Calculated properties

Task: estimate the HSE06 hybrid DFT result for the V_{In}^0 defect in Al2 Ga1 In3 N6 (space group R3) (supercell of 24 atoms).
Answer: mean outward NN displacement Δr around the defect 0.058 Å and largest displacement magnitude among host-lattice atoms 0.175 Å